DFT results

* CrB-type CaSi (Cmcm): r2SCAN+rVV10 density 2.41 g/cm^3, atomisation energy per atom 4.14 eV/atom, electronic DOS g(E_F) 0.376 per eV per atom; vs expt.: density 2.39 g/cm³ (orthorhombic, 298 K)
* rhombohedral Li3Mg2SbTe2 (R3m): r²SCAN density 3.61 g/cm^3, energy above the convex hull of competing phases 25 meV atom⁻¹, atomisation energy per atom 2.86 eV/atom
* orthorhombic CuBS2 (Pna21): r²SCAN density 4.07 g/cm^3, energy above the convex hull of competing phases -12 meV atom⁻¹, atomisation energy per atom 4.44 eV/atom
* rhombohedral Ta3BeB5 (R32): r²SCAN density 11.99 g/cm^3, energy above the convex hull of competing phases 19 meV atom⁻¹, atomisation energy per atom 7.24 eV/atom, electronic DOS g(E_F) 0.20 per eV per atom
* tetragonal YIr2Si2 (I4/mmm): r²SCAN density 10.73 g/cm^3, energy above the convex hull of competing phases -95 meV atom⁻¹, atomisation energy per atom 6.72 eV/atom, electronic DOS g(E_F) 0.35 per eV per atom
* tetragonal BaMg2Si2 (I4/mmm): GGA-PBE density 3.35 g/cm^3, energy above the convex hull of competing phases -8 meV atom⁻¹, atomisation energy per atom 3.15 eV/atom, electronic DOS g(E_F) 0.24 per eV per atom
* orthorhombic MgCo2SiC (Cmcm): r²SCAN density 5.13 g/cm^3, energy above the convex hull of competing phases 142 meV atom⁻¹, atomisation energy per atom 4.76 eV/atom, electronic DOS g(E_F) 0.37 per eV per atom
* rhombohedral Ba5Al4Si4H6 (R3m): r2SCAN+rVV10 density 3.86 g/cm^3, energy above the convex hull of competing phases 23 meV atom⁻¹, atomisation energy per atom 3.68 eV/atom
* orthorhombic CaYSi2 (Pmma): r²SCAN density 3.40 g/cm^3, energy above the convex hull of competing phases 6 meV atom⁻¹, atomisation energy per atom 4.63 eV/atom, electronic DOS g(E_F) 0.34 per eV per atom
* perovskite KMgH3: r²SCAN density 1.74 g/cm^3, energy above the convex hull of competing phases -17 meV atom⁻¹, atomisation energy per atom 2.28 eV/atom
* orthorhombic RbLiO (Cmce): optB86b-vdW density 3.69 g/cm^3, energy above the convex hull of competing phases -10 meV atom⁻¹
* monoclinic TmCuS2 (P2/m): r²SCAN density 6.25 g/cm^3
* orthorhombic SrCu2SiSe4 (Ama2): r2SCAN+rVV10 density 5.07 g/cm^3, energy above the convex hull of competing phases 5 meV atom⁻¹, atomisation energy per atom 4.11 eV/atom
* orthorhombic MoTcP (Pnma): r²SCAN density 9.01 g/cm^3, energy above the convex hull of competing phases 33 meV atom⁻¹, atomisation energy per atom 5.54 eV/atom, electronic DOS g(E_F) 0.60 per eV per atom
* monoclinic PbTiO4 (P2/c): r²SCAN density 7.45 g/cm^3, energy above the convex hull of competing phases 9 meV atom⁻¹, atomisation energy per atom 5.28 eV/atom
* PbCdTeO6 (P-31c): r2SCAN+rVV10 density 7.93 g/cm^3, energy above the convex hull of competing phases 72 meV atom⁻¹, atomisation energy per atom 3.79 eV/atom
* tetragonal BaY2PdO5 (P4/mbm): r²SCAN density 6.67 g/cm^3, energy above the convex hull of competing phases -2 meV atom⁻¹, atomisation energy per atom 6.13 eV/atom
* monoclinic CsCdSbSe3 (P21/c): r2SCAN+rVV10 density 5.10 g/cm^3, energy above the convex hull of competing phases -4 meV atom⁻¹, atomisation energy per atom 2.98 eV/atom
* CaAuPb (F-43m): r²SCAN density 8.94 g/cm^3, atomisation energy per atom 3.43 eV/atom, electronic DOS g(E_F) 0.675 per eV per atom
* tetragonal Ba3TiO5 (I4/mcm): r²SCAN density 5.64 g/cm^3, energy above the convex hull of competing phases -7 meV atom⁻¹, atomisation energy per atom 5.95 eV/atom
* Pt2Si (Pnma): r²SCAN density 15.79 g/cm^3, energy above the convex hull of competing phases 123 meV atom⁻¹, atomisation energy per atom 5.99 eV/atom, electronic DOS g(E_F) 0.14 per eV per atom; vs expt.: Pt2Si (α, ZrH2 type, I4/mmm): density 15.196 g/cm³ (at 34 at.% Si, X-ray density)
* rhombohedral Li2SrIr (R-3m): r²SCAN density 6.16 g/cm^3, atomisation energy per atom 3.00 eV/atom, electronic DOS g(E_F) 0.47 per eV per atom
* tetragonal LiZnPS4 (I-4): r²SCAN density 2.57 g/cm^3, energy above the convex hull of competing phases -11 meV atom⁻¹, atomisation energy per atom 3.40 eV/atom
* TiSnO4 (I41md): r²SCAN density 5.66 g/cm^3, energy above the convex hull of competing phases 49 meV atom⁻¹, atomisation energy per atom 5.74 eV/atom